1. polar orthorhombic HfO2 (No. 29) with La on 12.5% of cation sites, filling adjacent cation planes perpendicular to the b axis one after another, and compensating vacancies on 3.12% of O sites, stress-free, Hf28La4O62 cell, uniform polarization reversal with oxygen crossing the cation planes, through Pbcm: r2SCAN+rVV10 (remark: includes an atom's hop to another site) cell volume per cation at the saddle point 34.10 Å³, computed band gap Eg (at the transition state) 3.83 eV
2. cuprite (Cu2O), Pb(Cu), in the growth that favours it most, with chemical potentials relative to the elements of -0.92 eV for Pb and 0 eV for Cu: r2SCAN with HSE06 band edges (remark: not converged with the cell's size; not checked against measurements) E_form at the VBM (q = +1) 0.36 eV, E_form at the VBM (q = -1) 3.87 eV, defect formation enthalpy with the Fermi energy at midgap 1.38 eV
3. *CH3CH(CH3)NC(CH3)NC(CH3)CH3 → *CH3CH(CH2)NC(CH3)NC(CH3)CH3 + *H on NiAl(100) (Al-terminated): rev-vdW-DF2 (remark: not checked against measurements) reaction energy with each species adsorbed separately -0.58 eV
4. freestanding (001)-oriented monoclinic HfO2 (P21/c) thin film with a thickness of 6 cation layers, 2×1 cell, bare, doped with 2 Sc for Hf and 1 O vacancy per 53 Å² cell, dopants in the middle layers: r2SCAN+rVV10 (remark: not checked against measurements; the k-mesh can miss a band edge) ionization energy (IE) on the side with the higher vacuum energy 7.41 eV, ionization potential (IP) at the face with the lower vacuum level 6.93 eV, EEA on the high-vacuum-level side of the film 3.84 eV, χ (surface with lower E_vac) 3.36 eV, computed band gap Eg (counting any surface states) 3.57 eV
5. SiH2(CH3)-H (solvent: water), before any attack on the bond shown by the dash: B3LYP-D4/C-PCM Si–H_LG distance (LG: leaving group) 1.488 angstrom
6. Ga on As's site near the interface of Al2O3 on In0.5Ga0.5As(110), 3.1 Å into the In0.5Ga0.5As from interface 1, the upper (110) face of In0.5Ga0.5As against Al2O3, at a site bonded to 2 Ga + 2 In: TASK (remark: one site in one model; one charge is only metastable; the same calculation in HSE06 missed its lab check) thermodynamic charge-state transition energy (+2/+1) from the valence band top of In0.5Ga0.5As -0.25 eV, thermodynamic charge-state transition energy (+2/0) from the valence band top of In0.5Ga0.5As -0.24 eV, thermodynamic charge-state transition energy (+1/0) from the valence band top of In0.5Ga0.5As -0.23 eV
7. α-cristobalite SiO2(101) slab bearing 4.9 single silanols (≡Si-OH) per square nanometer of surface, band of the rock of CH2 bonded to C and Zn (mixed with the motion of the slab's own bonds; one mode per cell) at the reacting site after the step O-SiMe3* + ZnEt2 → O-ZnEt* + SiMe3Et (earlier: SiMe3(NMe2) binds at O-H and loses NMe2 as HNMe2), 1.6 nm² cell: DFT (PBEsol) (remark: not checked against measurements; the product may have lower forms; less sure, as it couples to atoms that were held) infrared intensity per cell for polarization perpendicular to the surface 2.5 km/mol
8. reaction Co(iPr-amd)2* → Co(iPr-amd)* + iPr-amd* on Si-terminated CoSi2(111) precovered with 4.0 I per nm², 1.49 nm² cell, iPr-amd: N,N'-diisopropylacetamidinate: harmonic transition-state theory on rev-vdW-DF2 (remark: this method missed its lab check on clean surfaces' barriers; a lower path may have been missed; may be too fast, as any rise to the separated fragments isn't counted) log10 of the forward rate constant in s⁻¹ at 200 °C -6.1, log10 of the forward rate constant in s⁻¹ at 300 °C -3.2, log10 of the forward rate constant in s⁻¹ at 400 °C -1.2
9. m-HfO2, (Vac(O)–Y(Hf)) defect complex, on the O site with 3 Hf neighbours at a mean 2.08 Å, net spin 0 μB at charge -1 and 1 μB at charge -2: HSE06 hybrid DFT (remark: the pair isn't bound at some charges; from an extrapolated curve; such values missed their lab check) reorganisation energy λ for q = -2, starting at the q = -1 equilibrium geometry 0.71 eV, Huang–Rhys factor in charge state -2, starting from the geometry of charge state -1 17
10. alpha-Ga2O3, La(Ga), neutral, La relaxed off the site, averaged over directions: r2SCAN + T-matrix and Boltzmann transport (remark: this method missed its lab check; the change in the bonds probably reaches beyond the atoms calculated) defect concentration for a 10% reduction in lattice thermal conductivity at 300 K 4.4e+19 per cm³, defect concentration for a 50% reduction in lattice thermal conductivity at 300 K 9.6e+20 per cm³
11. one V adatom on free-standing monolayer 1T-PtSe2 with one Pt vacancy: rev-vdW-DF2 on r2SCAN+rVV10 geometries (remark: not checked against measurements; the top is a crossing of two electronic states; a trap on the path costs more to leave; from below, a trap on the path costs more to leave; assumes that the spin changes freely; leaving the opening costs more) through-layer migration barrier for an atom landing on the upper face, relative to its landing site 0.07 eV, Eb(bottom→top) through the sheet, referenced to the landing site 1.50 eV
12. S at the Σ5 (310)[001] symmetric tilt grain boundary in bcc W, substituting on the most open W site, one solute atom per 0.79 nm²: r2SCAN meta-GGA (remark: this method missed its lab check) energy change on moving the solute from a substitutional site in bulk W to the segregation site -1.73 eV
13. hexagonal CSi in P63mc, N on Si's site at the C core of the basal 90° Shockley partial, 4H polytype, Burgers vector 1/3⟨1-100⟩, line along ⟨11-20⟩, glide plane (0001), core structure: glide set, with the single-period reconstruction, one defect per 12.3 Å of line: HSE06 on r2SCAN geometries (remark: the same calculation in r2SCAN missed its lab check in Si) dislocation binding energy of the defect with charge +1, positive if attractive 1.99 eV, dislocation binding energy of the defect with charge 0, positive if attractive 2.24 eV, dislocation binding energy of the defect with charge -1, positive if attractive 2.20 eV
14. shorted FeCAP made of (001)-oriented Pca21 ZrO2 and W(110) electrodes, 10 cation planes thick, bcc W strained to fit the film, abrupt single-domain model, polarization counted from cubic fluorite: PBEsol on r2SCAN+rVV10 geometries (remark: the same calculation in r2SCAN+rVV10 missed its lab check; includes any change in the interface's bonding) n-type SBH difference between polarization states (away from minus toward the electrode) -0.27 eV
15. clean GaN(10-10) slab, F atom (bonded to Ga of the surface; F-surface Ga 1.74 Å) of reacted NF3 (split into N2 (with N from the slab, on Ga) and 3 × F (on Ga)), coverage 1.01 per nm²: HSE06 ΔSCF on r2SCAN+rVV10 geometries (remark: its lab check passed, but had no case like this; other products may be lower) F 1s binding energy (referenced to the vacuum level of the adsorbate-free surface, calibrated to one measured line) 688.95 eV
16. cubic ordered Mg0.75Cd0.25Te in P-43m, Co(i), an ordered alloy, with the pure elements as reservoirs: r2SCAN+rVV10 with HSE06 band edges (remark: a lower state may be missing; not checked against measurements) defect formation enthalpy with the Fermi energy at midgap 1.75 eV, favored charge state for the Fermi level at the gap center 1 e
17. gaseous GaCl2(OiPr), name: dichloro(isopropoxo)gallium: binary-encounter-Bethe (BEB) theory on Hartree-Fock orbitals with an ωB97M-V threshold (remark: this method missed its lab check) total electron-impact ionization cross section at the peak 17.4 Å²
18. amorphous indium zinc oxide with an atomic In:Zn ratio of 1:3, O atom (neighbours Zn at 1.99 Å (which has 3 O), Zn at 2.06 Å (4 O), In at 2.12 Å (5 O), In at 2.19 Å (6 O); 2.0 Å from the defect) at an O vacancy (charge 0; the missing O was bonded to 3 In and 1 Zn; nearest metals In at 1.8 Å, In at 2.0 Å, Zn at 2.5 Å, In at 2.7 Å and In at 3.5 Å): r2SCAN with half a core hole (remark: such values missed their lab check; a learned potential made the glass; it may ionize in a larger cell) change in oxygen K-edge X-ray absorption onset energy from that of the same atom without the defect -0.30 eV, change in oxygen K-edge X-ray absorption centroid energy from that of the same atom without the defect -0.63 eV
19. TiN in Fm-3m, randomly placed W atoms on Ti sites, 12.0 per 100 lattice sites, or 24% of the Ti sites: LDA on PBEsol geometries N(EF) 0.39 states/(eV atom)
20. AlSb in F-43m, B on Sb's site, charge -2: PBEsol (partly with r2SCAN force constants) + T-matrix (remark: not checked against measurements; the defect's scattering is probably a little low; a charged defect's resonance can depend on the cell's size) lowest resonant phonon-scattering frequency, sharp or broad, from the scattering phase shifts 2.9 THz
21. defect complex of an oxygen vacancy and an added nitrogen atom near the a-HfO2/a-SiO2 heterointerface (model 2), 1.0 Å into the amorphous HfO2 from interface 1: HSE06 hybrid DFT (remark: one site in one model) net spin polarization N↑ − N↓ in charge state +1 0.00 μB, distance from the N atom to its nearest bonded neighbor, O, in the +1 charge state 1.496 angstrom, IAO charge on the nitrogen atom (q = +1) -0.58 e
22. a-In–Ga–Zn–O with cation ratio In:Ga:Zn = 4:1:1, In atom (neighbours O at 2.07, 2.08, 2.17, 2.17 and 2.44 Å; nearest metal Ga at 3.00 Å), defect-free, quenched sample 6: r2SCAN ΔSCF (remark: not checked against measurements; a learned potential made the glass) In 3d XPS binding energy shift vs. the mean over In atoms in the defect-free film 0.36 eV
23. decomposition of CH3CH(CH3)OH* to CH3CH(CH2)OH* + H* on the (0001) surface of ruthenium precovered with ethylbenzene at 1.3 molecules per square nanometer, 1.59 nm² cell, PhEt: ethylbenzene: rev-vdW-DF2 (remark: this method missed its lab check on clean surfaces' barriers; any barrier to entering the layer is left out) apparent activation energy relative to the gas-phase reactant -0.06 eV
24. AsGa, (N(As)–Ga(As)) defect complex, charge 0, spin 1, about Cs symmetry, nucleus: As with 4 Ga at 2.44 to 2.56 Å, 3.81 Å from the atom with the most spin, mean of 2 alike: HSE06 hybrid DFT (remark: the ground state is unsure; the isotropic part lacks core polarization; in a test radical the isotropic part was over 25% off the all-electron value) isotropic part of the ⁷⁵As hyperfine interaction 26.2 MHz, ⁷⁵As anisotropic hyperfine constant b (A∥ = a + 2b) 6.42 MHz
25. clean α-Al2O3(0001) surface, ordered monolayer of the thiol C7H8S (R-SH → RS* + H*, R = benzyl, H* on a surface anion): rev-vdW-DF2 (remark: not checked against measurements; a small difference, which magnifies errors) ΔE per added molecule (2.56 → 3.41 molecules/nm², ΔE < 0 favorable) -1.2 eV, ΔE per added molecule (3.41 → 5.11 molecules/nm², ΔE < 0 favorable) -1.3 eV
26. O vacancy complexed with 2 F near the Al2O3/Ga-terminated GaAs(001) heterointerface, 0.1 Å into the amorphous Al2O3 from interface 1, the upper cation-terminated (001) face of GaAs against Al2O3: HSE06 hybrid DFT (remark: one site in one model; includes a wider rearrangement of the stack; a lower structure may be missing; not checked against measurements) binding energy (positive if bound) relative to 2 separate atoms of interstitial F 5.5 Å into the amorphous Al2O3 (Fermi level at the VBM of GaAs) 1.35 eV, binding energy (positive if bound) relative to 2 separate atoms of interstitial F 5.5 Å into the amorphous Al2O3 (Fermi level at mid-gap of GaAs) 1.35 eV, binding energy (positive if bound) relative to 2 separate atoms of interstitial F 5.5 Å into the amorphous Al2O3 (Fermi level at the CBM of GaAs) 1.35 eV
27. gaseous Ga(C5Me5)Me, name: methyl(pentamethylcyclopentadienyl)gallium: binary-encounter-Bethe (BEB) theory on G0W0 levels//ωB97X-D3(BJ) (remark: not checked against measurements) k_ion (Maxwellian electrons, kBT = 2 eV) 2.2e-15 m³/s, k_ion (Maxwellian electrons, kBT = 3 eV) 1.2e-14 m³/s, k_ion (Maxwellian electrons, kBT = 5 eV) 5.8e-14 m³/s, k_ion (Maxwellian electrons, kBT = 10 eV) 2.6e-13 m³/s
28. polar orthorhombic (Pca21) Hf0.5Zr0.5O2 with Gd on 6.25% of the cation sites, Si on 3.12% of the cation sites and compensating vacancies on 1.56% of the O sites, stress-free, one quasi-random Zr15Hf14Gd2SiO63 cell: r2SCAN+rVV10 tr(ε^S)/3 (static, relative) 24.5, εa at fixed strain (static, long axis) 20.6, strain-clamped static dielectric constant εbb 25.8, static relative permittivity εr along the polar c-axis at constant strain 27.1
29. substitution of Si by Mg at the coincidence interface formed by the Si-terminated (111) surface of CoSi2 and the (0001) surface of β-Si3N4, one solute atom per 0.49 nm², matched at 4:1 surface cells, rotated by 0°, Si3N4 strained by -1.2% and -1.2%: RPBE (remark: the same calculation in r2SCAN missed its lab check; an idealized interface, with no sites tried inside the Si3N4; depends on the coverage, as the cell is narrow; the fracture surfaces are metastable; includes a transfer of charge that parted faces wouldn't have) free-surface minus interface segregation energy per solute atom (Rice-Wang, negative = embrittling), with the solute on the Si3N4 fracture surface -0.83 eV
30. tetragonal Al3Nb in I4/mmm, D022 structure, under a constant hydrostatic tension of 2 GPa, in tension along [001], other stresses relaxed, stress and strain counted from the hydrostatic state: DFT (PBEsol) σ_true at 1% tensile strain 2.53 GPa, σ_true at 2.5% tensile strain 6.13 GPa, σ_true at 5% tensile strain 11.6 GPa, σ_true at 7.5% tensile strain 16.3 GPa, σ_true at 10% tensile strain 20.2 GPa, σ_true at 12.5% tensile strain 23.4 GPa
31. Ti adatom on bare RuAl(110), unreacted with the surface: DFT (PBEsol) (remark: the same calculation in r2SCAN+rVV10 missed its lab check) single-atom adsorption strength relative to the gas-phase atom (higher = more strongly bound) 6.57 eV
32. ZnInGaO4 in R3m, Sc on Zn's site, ordered model, charge +1, no free-carrier scattering, 1e20 defects/cm³: PBEsol (partly with r2SCAN force constants) + T-matrix and Boltzmann transport (remark: the same calculation in r2SCAN missed its lab check on dopants that give free carriers; the defect's scattering is probably a little low; the real, disordered material conducts heat much less well) κph(300 K) along c 16.3 W/m·K